* MgHgZn2Te4 (P3m1): GLLB-SC orientationally averaged effective hole mass (harmonic average) 0.218 mₑ
* Cd2Zn5S7 (R3m): r2SCAN+D3(BJ)-ATM orientationally averaged effective hole mass (harmonic average) 0.613 mₑ
* Cs<sub>2</sub>Hg<sub>3</sub>Zr<sub>2</sub>S<sub>8</sub> (P-1): r2SCAN+rVV10 (remark: doubtful) orientationally averaged effective hole mass (harmonic average) 2.829 mₑ
* TaV<sub>3</sub>O<sub>10</sub> (P1): BEEF-vdW orientationally averaged effective hole mass (harmonic average) 4.566 mₑ, mixing energy relative to Ta<sub>2</sub>O<sub>5</sub> and V<sub>2</sub>O<sub>5</sub> in the C2/c structure 3.533 meV per atom